- a-InGaZnO4 obtained at a quenching rate of 270 K ps⁻¹, O atom (bonded to 2 In, 1 Ga and 1 Zn; 2.89 Å from the defect) at an O vacancy holding one H (charge +1; as H on metal; the missing O was bonded to 2 In, 1 Ga and 1 Zn; nearest metals In at 2.0 Å, Zn at 2.2 Å, In at 2.8 Å, Ga at 3.3 Å and Ga at 3.5 Å): DFT (r2SCAN) (remark: such values missed their lab check; a learned potential made the glass; includes a lasting rearrangement of the glass; the sign means little, as η is near 1) quadrupole coupling C_Q of ¹⁷O 2.84 MHz, field-gradient asymmetry η 0.97